Computed values

## tetragonal Mo2FeB2 (molybdenum iron boride) (P4/mbm, No. 127)
DFT-r2SCAN results
4d-projected local density of states at the Fermi level per eV per molybdenum atom: 0.59
3d-projected local density of states at the Fermi level per eV per iron atom: 0.50
2p-projected local density of states at the Fermi level per eV per boron atom: 0.082